Calculated properties

1. Ga4V2O9 [P-3c1, trigonal]: HSE site magnetic moment (max.) 1.53 μ_B, volume magnetization μ0M 0.00 T, energy of the lowest non-ferromagnetic order relative to the ferromagnetic state -3 meV per magnetic atom
2. SrCdSiSe4 [Ama2, orthorhombic]: HSE theoretical lowest direct bandgap 3.06 eV, crystal density 4.63 g cm⁻³